First-principles data

O diffusion along the coincidence interface of Ir(111) with O-terminated α-quartz SiO2(0001), matched at 13:4 surface cells, rotated by 13.9°, SiO2 strained by -0.4% and -0.4%
functional: DFT-r2SCAN
remark: this method missed its lab check; an idealized interface; metastable, as the host can rebuild around the defect
excess energy of O on an interstitial site over the most favorable O configuration there: 0.00 eV

O diffusion along the Ir(111)/N-terminated WC-type TaN(0001) coincidence interface, matched at 16:13 surface cells, rotated by 13.9°, TaN strained by 2.7% and 2.7%
functional: RPBE
remark: the same calculation in r2SCAN missed its lab check; an idealized interface; metastable, as the host can rebuild around the defect; some host atoms leave their sites in the lowest form
excess energy of O on an interstitial site over the most favorable O configuration there: 0.00 eV

O diffusion along the coincidence interface of Ir(111) with bcc Ta(110), matched at 6:5 surface cells, rotated by 19.5°, Ta strained by 0.8% and -1.3%
functional: RPBE
remark: the same calculation in r2SCAN missed its lab check; an idealized interface; the defect probably lies lower away from the interface
excess energy of O on an interstitial site over the most favorable O configuration there: 0.00 eV